DFT results

When Pt6AuSb (space group Fm-3m) is calculated with HISS, the D(E) averaged from about 0.2 eV below to about 0.2 eV above E_F is 0.533 states/eV per atom.